DFT results

Cu4Cd2TiSnSe4Te4 in Amm2, no. 38 by OFR2 (remark: doubtful: the gap is so narrow that the bands may be inverted) -> direction-averaged hole mass mh (harmonic mean) 0.287 m_e
In2GaAl3N6 in Pm, neutral N vacancy (site 2 of 6), 24-atom cell, from the pure elements by r²SCAN+D4 -> formation enthalpy 3.66 eV
In4GaAs5 in Cm, neutral In vacancy (site 4 of 4), 30-atom cell, from the pure elements by AM05 (remark: doubtful: it includes the strain energy of another functional's geometry) -> formation enthalpy 3.30 eV
MgAl2S4 in I-42m by PBEsol -> direction-averaged hole mass mh (harmonic mean) 1.099 m_e, VRH shear modulus G 20.31 GPa, E_Hill 52.80 GPa, elastic stiffness constant C11 66.43 GPa, elastic stiffness constant C12 53.12 GPa, elastic stiffness constant C13 27.39 GPa
Ag3Al7 in C2/m, no. 12 by LDA -> density of states N(E) averaged over approximately EF ± 0.2 eV 0.321 states/eV per atom
Sc6TeO12 in R-3, no. 148 by HSE06 -> calculated electronic band gap 5.57 eV
Au5Ag6Ga in Immm, no. 71, (001)-oriented surface, 11.9 Å film by r2SCAN -> E_surf 1.01 J/m²
Ti3Se4 in P63/m, Ge substituting for Ti, 1 in 12 by PBEsol -> density of states N(E) averaged over approximately EF ± 0.4 eV 0.609 states/eV per atom
La2YLuO6 in R3, no. 146, neutral missing oxygen atom (site 1 of 2), 30-atom cell, from the pure elements by MACE-MPA-0 (machine-learned potential) -> formation enthalpy 6.32 eV
B2 VRu in Pm-3m, no. 221, palladium dopant on a vanadium site, 6.25% Pd by r2SCAN -> density of states N(E) averaged over approximately EF ± 0.4 eV 1.167 states/eV per atom
Hf2TaNb3N6 in P3m1, no. 156, neutral missing nitrogen atom (site 3 of 6), 48-atom cell by r²SCAN+SOC -> density of states N(E) averaged over approximately EF ± 0.4 eV 0.272 states/eV per atom
K4H3F in I4/mmm, no. 139 by r2SCAN -> mean atomic volume 21.3 Å^3/atom